Ru(0001) with a quarter monolayer of atomic oxygen adsorbed at hcp hollows in a (2×2) arrangement, surface O atom (bonded to 2 Ru, and to Ti of the adsorbate; 0.4 Å above the adsorbate-free surface's top heavy atom) beside intact adsorbed TiF4, surface coverage 0.99 nm⁻²
functional: r2SCAN+rVV10
remark: a bond of the surface opens
shortest O–Ru bond length: 2.06 angstrom
max. O-Ru bond distance: 2.19 angstrom
distance from surface O to the bonded Ti atom of the adsorbate: 1.87 angstrom

reaction Si2H6* → 2 SiH3* on Si-terminated PtSi(011) (axes b < a < c) precovered with 3.8 CH2CHCH2 per nm², in-plane cell area 1.58 nm²
functional: harmonic transition-state theory on rev-vdW-DF2
remark: this method missed its lab check on clean surfaces' barriers; the barrier may be too high, as the path starts above the reactants' lowest state
log10 k_fwd (s⁻¹) at 200 °C: -2.1
log10 k_fwd (s⁻¹) at 300 °C: 0.2
log10 k_fwd (s⁻¹) at 400 °C: 1.8
base-10 logarithm of the per-site reverse rate constant in s⁻¹ at 300 °C and unit coverages: -4.8
log10 of the unblocked reaction probability per gas-surface encounter at 300 °C (no blocking by the layer): -11.9

zinc-blende GaAs (space group F-43m), B on Ga's site next to Cu on Ga's site, charge -1, Cs symmetry, local vibrational mode: the highest of 3
functional: HSE06 at r2SCAN's lattice
harmonic frequency calculated in the 64-atom host supercell with one k-point: 557 cm^-1

zinc-blende SiGe (space group F-43m), Sb on Si's site next to a vacancy of Si, an ordered alloy, net spin 0 μB at charge +1 and 1 μB at charge 0
functional: DD-r2SCAN
remark: the same atoms are lower as another defect; the spin is unsure
(0/1+) CTL above the VBM: 0.22 eV
(0/1+) CTL below the CBM: 0.88 eV

a-In–Ga–Zn–O with cation ratio In:Ga:Zn = 1:1:4, O atom (bonded to 1 In, 1 Ga and 1 Zn; 3.27 Å from the defect) at an O vacancy (charge +2; the missing O was bonded to 1 In and 3 Zn; nearest metals Zn at 1.8 Å, Zn at 2.0 Å, Zn at 2.2 Å, In at 2.4 Å and Ga at 3.5 Å)
functional: r2SCAN
remark: not checked against measurements; a learned potential made the glass; without the cell's charged background, about 0.2 eV higher per unit of positive charge; with the core hole its sign may differ
O 1s binding energy shift in the initial-state approximation, relative to the O mean in the pristine film: -0.42 eV
O 1s BE shift (initial state only, same atom, defective minus pristine): 0.18 eV

β-Si3N4(0001) with 6.0 OH and 6.0 NH per nm², Mg atom (bonded to 10 C, and to O of the surface) of intact adsorbed MgCp2, coverage 0.67 per nm²
functional: HSE06 ΔSCF on r2SCAN+rVV10 geometries
remark: not checked against measurements; the surface is metastable, as it has a lower form
Mg 2p3/2 CLS relative to Mg with 10 C neighbors in gaseous Mg(C5H5)2: -0.23 eV

CdTe, silver–phosphorus complex (Ag_Cd–P_Te), charge +2, atom: Te with 1 P at 2.58 Å and 3 Cd at 2.86 to 2.96 Å, 2.6 Å from the defect
functional: HSE06 ΔSCF on r2SCAN geometries
remark: such values missed their lab check, which had only other elements
E_B(Te 3d) − E_B(Te 3d, perfect crystal): 1.03 eV

Ti(CH3)/Ti5Si3(0001) with mixed Si/Ti termination
functional: optB88-vdW//rev-vdW-DF2
remark: the same calculation in rev-vdW-DF2 missed its lab check; the program warned about an electronic state
E_form (ref. Ti(s), CH4(g), H2(g)): -0.17 eV

Ga3AlP4 (space group P-43m), Rh on Al's site, an ordered alloy, with the pure elements as reservoirs
functional: HSE06
remark: a lower state may be missing; a hybrid suits this metal reservoir poorly; not checked against measurements
energy of formation for net charge +1 with the electron chemical potential at the VBM: 1.34 eV
energy of formation for net charge 0 with the electron chemical potential at the VBM: 2.21 eV

Ti2AlC (space group P63/mmc), MAX-phase structure, in tension along [0001], other stresses relaxed
functional: RPBE
true tensile stress at 15% strain: 22.2 GPa
true tensile stress at 17.5% strain: 23.2 GPa
true tensile stress at 20% strain: 23.9 GPa
true tensile stress at 22.5% strain: 23.9 GPa
true tensile stress at 25% strain: 23.7 GPa
true tensile stress at 27.5% strain: 22.7 GPa

amorphous GaZnO_x (Ga/Zn = 2/1), O atom (bonded to 3 Ga; 2.61 Å from the defect) at interstitial H (charge -1; as a hydroxyl; nearest metals Ga at 2.4 Å, Zn at 2.7 Å, Ga at 2.7 Å, Ga at 3.0 Å and Zn at 3.1 Å)
functional: r2SCAN
remark: such values missed their lab check; a learned potential made the glass; metals trap two of the electrons
NQCC C_Q for ¹⁷O: 5.52 MHz
η (EFG): 0.21

gas-phase abstraction NbH3Cp2 + CH3 → NbH2Cp2 + CH4
functional: ωB97M-V//ωB97X-D3(BJ)
Eckart tunneling correction factor for the highest transition state at 100 °C: 1
Eckart tunneling correction factor for the highest transition state at 200 °C: 1
Eckart tunneling correction factor for the highest transition state at 300 °C: 1
Eckart tunneling correction factor for the highest transition state at 400 °C: 1

hexagonal SiC (space group P63mc, hexagonal), wurtzite, uniaxial tension along [10-10], all other stress components relaxed
functional: r2SCAN
E_strain at tensile strain ε = 1%: 1.6 meV/atom
E_strain at tensile strain ε = 2.5%: 10.0 meV/atom
E_strain at tensile strain ε = 5%: 38.8 meV/atom
E_strain at tensile strain ε = 7.5%: 84.5 meV/atom
E_strain at tensile strain ε = 10%: 144.8 meV/atom
E_strain at tensile strain ε = 12.5%: 217.1 meV/atom

bilayer of GaSe-type Ga2SSe (Se-Ga-Ga-S from the bottom) on GaSe in AbbA CaaC stacking, stacking order: bottom → top, anions: uppercase, in-plane lattices: strained to match
functional: rev-vdW-DF2 with spin-orbit coupling
remark: not checked against measurements
energy of the top of the valence band measured from the vacuum level on the upper side, at 0.17 of the distance from Γ to K: -5.950 eV
projected weight of the highest-energy valence band state on layer 1 from the bottom: 49 %
projected weight of the highest-energy valence band state on layer 2 from the bottom: 51 %
zone-center conduction-band minimum (CBM) measured from the upper-surface vacuum level: -4.496 eV
layer-resolved CBM weight (layer 1, numbered bottom to top): 30 %
layer-resolved CBM weight (layer 2, numbered bottom to top): 70 %

alpha-quartz SiO2 (space group P3221, trigonal), aluminum–sulfur complex (Al_Si–S_O), charge +2, spin 1/2, about C1 symmetry, nucleus: O with 1 S at 1.58 Å and 1 Si at 1.74 Å, 1.58 Å from the atom with the most spin
functional: HSE06
¹⁷O HFC principal value A_ii (lowest in magnitude): 8.97 MHz
¹⁷O principal hyperfine coupling constant (middle by magnitude): 9.82 MHz
¹⁷O principal hyperfine coupling constant (largest in magnitude): -81.1 MHz
core contribution to the ¹⁷O Fermi contact term: 24.8 MHz

SiO2 layer on the 4H-SiC(11-20) surface, C atom (bonded to 4 Si at 1.83 to 1.90 Å; 3.1 Å from the defect's centre; 2.2 Å into the 4H-SiC from the interface) at Si on C's site (charge 0; 3.7 Å into the 4H-SiC from the interface) in a stack
functional: r2SCAN ΔSCF on HSE06 geometries
remark: atoms' shifts narrowly missed their lab check; one small model of the interface
C 1s core-level shift relative to the same atom in the defect-free structure: -0.04 eV